Calculated properties

The reaction O-H* + HfCp(OMe)3 → O-Hf(C5H5)(OMe)2* + MeOH (HfCp(OMe)3 = (cyclopentadienyl)trimethoxohafnium) on amorphous HfO2 surface bearing 6.7 OH groups per nm² (1.19 nm² cell, gas at 10 Pa) was studied in transition-state theory on optB88-vdW//r2SCAN+rVV10 (remark: not checked against measurements; includes a surface proton's move; one patch of a glass that a learned potential made), where its EA (Arrhenius) for volatile product desorption at 250 °C equals 0.44 eV and its log10 of the desorption rate constant of the gaseous product in s⁻¹ at 250 °C equals 12.7.